monoclinic ordered In0.5Al0.5N (Cm, #8), uniaxial strain ∥ [100]: +1.5%
functional: RPBE
average volume per atom: 13.5 Å³/atom

cubic ordered Rb0.5K0.5Au (Fm-3m, #225), under 2 GPa
functional: PET-OMAD-S (machine-learned potential)
average volume per atom: 28.3 Å³/atom